{"formula": "cubic Mo (molybdenum)", "sg": "Im-3m, #229", "case": "kink site on a step edge running along [001] on the (110) face, calculated on vicinal (14 7 -1) with 6.6 Å wide terraces and a kink–kink distance of 10.9 Å, no reconstruction", "xc": "LDA on rescaled PBEsol geometries", "remark": "the same calculation in r2SCAN+rVV10 missed its lab check; not converged with the slab's thickness or the k-mesh; negative in at least one functional, perhaps from numerical error or the kinks' interaction", "kink formation energy [meV]": 5}
{"formula": "cubic Rh (metallic rhodium)", "sg": "Fm-3m, #225", "case": "kink in the close-packed type-B ledge, whose riser is a triangular microfacet, on the (111) surface, calculated on vicinal (9 11 5) with 7.7 Å wide terraces and a kink–kink distance of 6.7 Å, no reconstruction", "xc": "r2SCAN+rVV10 on rescaled PBEsol geometries", "remark": "this method missed its lab check; run without spin, though a magnetic state lies lower", "kink formation energy [meV]": 283, "mean distance between thermal kinks (estimated at 25 °C for independent kinks) [nm]": 8200, "mean distance between thermal kinks (estimated at 200 °C for independent kinks) [nm]": 140, "mean distance between thermal kinks (estimated at 400 °C for independent kinks) [nm]": 18}